When Ga2SbSe4 (space group P4/nnc) (temperature: 900, bands: hse06, carriers: holes, doping: 19) is calculated with strained cells' levels (r²SCAN, without spin-orbit coupling), the holes' deformation potential is 1.7 eV.

We ran r2SCAN on Tl2Te3 (space group C2/c) and found that its electronic permittivity by r2SCAN is 16.19.